DFT results

one indium atom incorporated on the silicon sublattice of CoSi at 0.6 Å below the Co/Si-terminated (100) face, In relaxes off the site | rev-vdW-DF2 (remark: this method missed its lab check on pure metals) | segregation energy E$_{seg}$ with respect to the same type of site at a depth of 4.4 Å (negative if this site is favoured) -1.45 eV
HfO$_{2}$ in the tetragonal P42/nmc phase with 6.25% carbon substitution on the cation sublattice, stress-free, one quasi-random Hf30C2O64 cell | HSE06 on r2SCAN+rVV10 geometries (remark: not checked against measurements; the tetragonal cell is distorted, and is tetragonal only on average) | HOMO energy relative to the polar Pca2_1 phase, anion-aligned -0.07 eV | conduction-band-minimum shift from the polar Pca21 phase's value, anion-aligned 0.06 eV
a-InGaZnO$_{4}$ (cooling rate 270 K/ps), O atom (bonded to 3 Zn at 1.87 to 1.91 Å), defect-free, quenched sample 5 | r2SCAN with semicore states (remark: such values missed their lab check; a learned potential made the glass) | oxygen-17 quadrupolar coupling C_Q 4.88 MHz
bare Mo(110), reaction HfCpCl3 → Hf(C5H5)Cl2* + Cl* (HfCpCl3 = trichloro(cyclopentadienyl)hafnium), 1.12 nm² cell | r2SCAN+rVV10 (remark: not checked against measurements) | final-state energy with products adsorbed, relative to reactants at infinite separation -3.50 eV
Mo(H$_{2}$O)(NH$_{2}$) adsorbate on the mixed molybdenum/nitrogen termination of beta-Mo$_{2}$N(001) | RPBE//rev-vdW-DF2 (remark: the same calculation in rev-vdW-DF2 missed its lab check) | ΔE$_{f}$ [Mo(s), NH$_{3}$(g), H$_{2}$O(g), H$_{2}$(g) reference] 0.46 eV
gas-phase reaction TaO(OiPr)3 → TaO(OiPr)2 + OiPr | a collision-limit estimate on ωB97M-V//PBE0-D3(BJ) (remark: not checked against measurements) | upper limit of log10 k∞ (k∞ in s⁻¹) at 200 °C -32.7 | upper limit of log10 k∞ (k∞ in s⁻¹) at 300 °C -23.3 | upper limit of log10 k∞ (k∞ in s⁻¹) at 400 °C -16.7
hydroxylated m-HfO$_{2}$($\bar{1}$11) with 2.3 terminal and 2.3 bridging OH groups per nm², band of the bend of OH bonded to two Hf (mixed with the skeletal bend at OH bonded to two Hf; symmetric Hf-O stretch of OH bonded to two Hf; the 5th highest in wavenumber of 5 such; 2 modes per cell) at the reacting site after the step O-H* + HfCl4 → O-HfCl3* + HCl, 1.3 nm² cell | r2SCAN+rVV10 (remark: such values missed their lab check in r2SCAN+rVV10; the product may have lower forms; less sure, as it couples to atoms that were held) | harmonic band position averaged over modes with intensities as weights 489 cm⁻¹ | harmonic wavenumber with deuterium substituted for hydrogen 445 cm⁻¹
elemental ruthenium (P6$_{3}$/mmc, #194), cleavage through a sheet of Ca on Ru sites in the (0001) plane, 3.95 Ca per nm² or 1 per 4 primitive cells of the plane, neutral cell, cut between atomic planes 2.13 Å apart, with Ca in the crystal before cleaving | DFT (r2SCAN) | Ca Bader charge 1.12 e | nearest Ca–Ru separation 2.704 Å | expansion perpendicular to the sheet 0.18 Å
bare CoSi2(111), ending in a Si-Co-Si trilayer, C atom (bonded to 3 H and C; one of 4 alike) of intact adsorbed Zr(NEtMe)4, coverage 0.91 per nm² | RPBE ΔSCF on r2SCAN+rVV10 geometries (remark: not checked against measurements) | core-level C 1s binding-energy shift (relative to C bonded to 3 H and C in gaseous Zr(NEtMe)4, after adding the adsorbate-free surface's work function) 0.11 eV
OH-terminated amorphous SiO$_{2}$ (4.1 OH nm⁻²), reaction O-H* + Hf(OiPr)4 → O-Hf(OiPr)3* + iPrOH (Hf(OiPr)4 = tetraisopropoxohafnium) at a full inhibitor layer of bis(dimethylamino)dimethylsilane (bound by SiMe2(NMe2)2 + H* → SiC4H12N* + C2H7N; 2.1 per nm²), 1.45 nm² cell | optB88-vdW//r2SCAN+rVV10 (remark: not checked against measurements; one patch of a glass that a learned potential made; the slab has a lower form) | final-state energy with products adsorbed, relative to reactants at infinite separation -1.20 eV
an extra Y atom in amorphous SiO2, mean over cells' lowest sites | DD-PBE0 on r2SCAN geometries (remark: not checked against measurements; a learned potential made the glass) | (0/1+) CTL above the VBM 7.52 eV
beta-Si3N4 (P63/m), C on Si's site next to C on Si's site, charge -4, C1 but nearly Cs symmetry, local vibrational mode: the 2nd highest of 5 found about its light atoms | RPBE at r2SCAN's lattice (remark: the structure may be metastable in r2SCAN; further local modes may be missing) | mode frequency (harmonic) 1402 cm⁻¹